Simulation summary

1. rhombohedral ordered In<sub>0.2</sub>Ga<sub>0.8</sub>P<sub>0.6</sub>Sb<sub>0.4</sub> in R3m, +3% biaxial strain parallel to (0001), zero out-of-plane strain: HSE06 hybrid DFT ΔE vs. the undeformed cell 21.05 meV/atom, average in-plane normal stress (+ tensile, − compressive) 4.239 GPa
2. rhombohedral LuSc<sub>2</sub>AlO<sub>6</sub> in R3: MACE-MPA-0 (machine-learned potential) VRH shear modulus G 85.51 GPa, Young's modulus (Voigt–Reuss–Hill average) 221.3 GPa, elastic constant C<sub>11</sub> 312.5 GPa, elastic constant C<sub>12</sub> 143.1 GPa, elastic constant C<sub>13</sub> 108.6 GPa, elastic constant C<sub>33</sub> 274.7 GPa
3. trigonal Sr<sub>2</sub>H<sub>2</sub>O<sub>2</sub>ClBr in P3m1: SevenNet-0 (machine-learned potential) formation energy per atom -2.2 eV atom⁻¹
4. orthorhombic ordered Cd<sub>0.5</sub>Mg<sub>0.5</sub>S<sub>0.5</sub>Se<sub>0.5</sub> in Pmm2: SG4 (remark: without LO-TO splitting) highest optical phonon frequency at Γ 334 cm^-1
5. tetragonal Ba<sub>3</sub>Ti<sub>2</sub>S<sub>7</sub> in I4/mmm, under 1 GPa: r2SCAN meta-GGA average volume per atom 24 Å^3/atom
6. tetragonal ordered Cs<sub>3</sub>Au<sub>2</sub>Br<sub>0.5</sub>Cl<sub>0.5</sub> in I4/mmm: PET-MAD-S 1.6 (machine-learned potential) average volume per atom 38 Å^3/atom
7. MgZnTe2 in R3m: HSE06 hybrid DFT calculated minimum direct band gap 2.260 eV
8. tetragonal TaWGeSi<sub>3</sub> in P4mm, +1.6% isotropic strain within the (100) plane: PET-MAD-S 1.6 (machine-learned potential) (remark: without LO-TO splitting) highest optical phonon frequency at Γ 347 cm^-1
9. monoclinic IrRhPt<sub>10</sub> in C2/m, +1.5% isotropic strain within the (001) plane: DFT (PBEsol) average volume per atom 15 Å^3/atom
10. CaEuSn4 in P2/m: PET-OMat-S (machine-learned potential) average volume per atom 31 Å^3/atom
11. orthorhombic ordered Ge<sub>0.5</sub>Si<sub>2.5</sub>C in Amm2, fixed SnSi<sub>5</sub>C<sub>2</sub> cell: DFT (PBEsol) density of electronic states g(E) within roughly 0.2 eV on either side of the Fermi level 0.217 states/eV per atom
12. tetragonal YCuMnGe<sub>2</sub> in I-4m2, -0.75% axial strain in the [110] direction: r2SCAN meta-GGA average volume per atom 17 Å^3/atom